Computed values

r2SCAN+rVV10 run on (0001)-oriented α-Al2O3 with a hydroxylated surface (15.3 bridging OH sites/nm²), band of the Al-O stretch of OH bonded to two Al (one mode per cell) at the reacting site after the step O-H* + SiCl4 → O-SiCl3* + HCl, 1.4 nm² per periodic cell (remark: such values missed their lab check in r2SCAN+rVV10; the product may have lower forms; less sure, as it couples to atoms that were held) finished: harmonic wavenumber = 682 cm-1
rev-vdW-DF2 run on Q³ α-cristobalite SiO2(101) surface (4.9 SiOH nm⁻²), band of the antisymmetric C-H stretch of CH3 bonded to N (the higher in wavenumber of 2 such; 6 modes per cell) at the reacting site after the step B-O-H* + Hf(NMe2)4 → B-O-Hf(NMe2)3* + HNMe2 (earlier: BCl3 binds at O-H and loses Cl as HCl, then H2O replaces the grafted group's Cl with OH, releasing HCl (twice)), 1.6 nm² per periodic cell (remark: such values missed their lab check in r2SCAN+rVV10; the product may have lower forms) finished: harmonic wavenumber (intensity-weighted mean) = 2974 cm-1
PBEsol at r2SCAN's lattice run on HfO2 (Pca2_1), defect pair of the Hf vacancy and H at an interstitial site, charge -1, C1 symmetry, local vibrational mode: the highest of 3, mainly a stretch of O-H finished: harmonic wavenumber = 3262 cm-1
rev-vdW-DF2 run on clean Ru(0001), band of the skeletal bend at CH bonded to two C and N (mixed with the skeletal bend at N bonded to two C and Ru; rock of CH3 bonded to C; the 3rd highest in wavenumber of 3 such; one mode per cell) at the reacting site after the step SiH3(NiPr2) → SiH3* + NiPr2*, 1.0 nm² per periodic cell (remark: such values missed their lab check in r2SCAN+rVV10; the product may have lower forms) finished: harmonic wavenumber = 298 cm-1
DFT-PBEsol run on Si(110) slab with H atoms on the remaining surface sites, band of the bend of SiH bonded to Ge and two Si (2 modes per cell) beside the reacting site before the step Si2H6(g) → Si2H5* + H* (at two bonded surface atoms (bare Ge and bare Ge)), 1.3 nm² per periodic cell finished: harmonic wavenumber (intensity-weighted mean) = 583 cm-1